CdZn2P2 in P-3m1 by HSE06 → calculated least direct gap 1.60 eV
GaLi₅N₄ in No. 119 by r²SCAN → largest atomic moment 0.38 μB, magnetisation 0.00 T, lead of parallel spins over the best other order -23 meV per magnetic atom
Al₃Zr₃N in No. 227 by r²SCAN → volume 16.5 Å³/atom
Nb₂TaB₃O₁₂ in No. 141 by HSE06 → calculated band gap 4.47 eV
L10 PdNi by r²SCAN → density 10.63 g/cm³, energy above competing phases 50 meV/atom, cohesive energy 4.34 eV/atom, states at Fermi level 1.29 per eV per atom
HgSiSb₂ in No. 122 by r²SCAN → density 6.47 g/cm³, energy above competing phases 107 meV/atom, cohesive energy 2.44 eV/atom, states at Fermi level 0.00 per eV per atom
CdSb₂O₄ in No. 135, (110) slab by r²SCAN → ionization energy 6.26 eV
AlSi₄C₄N in No. 160 by HSE06 → least vertical distance from the electrons' band to the next, near its edge, in HSE06, up to 5 eV 0.86 eV
CeCmO₄ in No. 11 by r²SCAN → free path beyond which half of the heat is carried at 300 K by the Boltzmann equation in r2SCAN 8.8 nm, share of the heat-carrying phonons' scattering that is by four-phonon collisions at 300 K by the Boltzmann equation in r2SCAN 5.2 %
Sr2AgCu2V3O12 in C2/c by r2SCAN+U → bulk modulus 79 GPa
CuZn4O5 in I-4, temperature: 300 by HSE06 (remark: without scattering by spins) → lattice thermal conductivity in its best direction at 300 K by the Boltzmann equation in HSE06 6.25 W/(m K), mean lattice thermal conductivity with one isotope of each element at 300 K by the Boltzmann equation in HSE06 6.26 W/(m K), lattice thermal conductivity along a at 300 K by the Boltzmann equation in HSE06 6.25 W/(m K), lattice thermal conductivity along b at 300 K by the Boltzmann equation in HSE06 6.25 W/(m K), lattice thermal conductivity along c at 300 K by the Boltzmann equation in HSE06 6.00 W/(m K)
InTi₂C in No. 166 by r²SCAN → bulk modulus 135 GPa; vs experiment: InTi2C (MAX 211): bulk modulus 148 GPa (anvil cell compression)
V₃Si₂O₈ in No. 7 by r2SCAN+U → largest atomic moment 1.94 μB, magnetisation 0.00 T, lead of parallel spins over the best other order -93 meV per magnetic atom
Al₄InP₅ in No. 82, (120) slab by r2SCAN+rVV10 → ionization energy 5.90 eV
Hg₅Pd₃Na in No. 191, element: Na by r2SCAN, harmonic → root-mean-square displacement of Na along one axis at 298 K by r2SCAN 0.328 Å
silicon dioxide in No. 5, (001) slab by r²SCAN → surface energy 0.95 J/m2; vs experiment: SiO2 (phase not stated): mean surface energy 0.307 J/m² (silica)